Calculated properties

Q: What does DFT (r2SCAN) give for HfTiCoSi2 (I-4m2)?
A: The net magnetization is 0.3 Bohr magnetons per atom.

Task: estimate the DFT (r2SCAN) result for cubic Ti7Te (No. 225).
Answer: cell volume per atom 17 A^3/atom

Q: What does PBE0 give for tetragonal HfMgO3 (No. 99)?
A: The calculated bandgap energy is 4.2 eV.

Q: What does PET-OMat-S (machine-learned potential) give for tetragonal Pb4Pt4PdNi3 (No. 107) (ε_biax = +1.5% in the (100) plane)?
A: The cell volume per atom is 18 A^3/atom.

Task: estimate the rev-vdW-DF2 result for AgCN (R3m) (+1% biaxial strain in the (11-20) plane, other dimensions held).
Answer: hole eff. mass (directional harmonic avg.) 1.544 m0, strain energy 2.226 meV/atom and average in-plane stress (tensile positive) 2.033 GPa

Task: estimate the DFT (PBEsol) result for trigonal CuNi2Co7 (No. 156) (at 12 GPa).
Answer: cell volume per atom 10 A^3/atom

Q: What does SCAN give for okayamalite (Ca2B2SiO7)?
A: The electron effective mass m* is 0.56 m0.

Task: estimate the PET-OMat-S (machine-learned potential) result for hexagonal MgNi6Mn (No. 187).
Answer: lowest ω_opt(Γ) (< 0 if imaginary) 121.1 cm⁻¹